Calculated properties

r²SCAN+rVV10 gives interstitial Mn in Al4Sb3As in P-43m (an ordered alloy) a manganese Bader net charge at a total defect charge of +2 of 0.84 e and a manganese Bader net charge at a total defect charge of +1 of 0.55 e.

LAK on r²SCAN geometries predicts that an O atom (bonded to 3 In; 2.96 Å from the defect) at an O vacancy holding one H (charge +1; as H on metal; the missing O was bonded to 2 In and 1 Ga; nearest metals Ga at 1.7 Å, In at 2.4 Å, In at 2.6 Å, In at 3.3 Å and In at 3.6 Å) in amorphous In-Ga-Zn oxide (In:Ga:Zn = 4:1:1) (remark: such values missed their lab check; a learned potential made the glass) has a ¹⁷O quadrupolar coupling constant C_Q of 4.49 MHz.